Computed values

## Li8HfO6 in R-3
GGA-PBE results
theoretical width of the largest electronic gap close to EF: 5.424 eV
theoretical energy gap between occupied and unoccupied states: 5.424 eV

## Cu3In2AlO6 in C2/m, point defect V_{Cu}⁰ (4-fold site), 36-atom cell, from the pure elements
LDA results
remark: doubtful: it includes the strain energy of another functional's geometry
formation energy: 1.35 eV

## NiCu in C2/m
LDA results
average Fermi velocity: 2.404 10⁵ m/s

## SiGe in C2/c, neutral Si vacancy, 32-atom cell
GGA-PBEsol results
theoretical energy gap between occupied and unoccupied states: 0.000 eV